DFT results

Compound & Symmetry & Functional & Remark & Result \\
\hline
triclinic C₂₀H₁₄N₂ & P1̄, no. 2 & rVV10 & doubtful: the cell isn't fully relaxed & electron effective mass 3.03 m0 \\
PdPtIn3 & P2/m & r²SCAN & - & ΔHf -0.57 eV per atom \\